Calculated properties

compound & space group & theory & result \\
\hline
monoclinic ScTi4N5 & C2/m & DFT (r2SCAN) & ΔHf -1.99 eV/atom \\
rhombohedral CdAl4As4S & R3m & the study of doping limits (r²SCAN, against HSE06's band edges) & n-type doping limit (E_CBM − EF) 0.56 eV; lowest Fermi level attainable by p-type doping, referenced to the VBM 0.46 eV; doping limit (lesser of n-type and p-type) 0.46 eV \\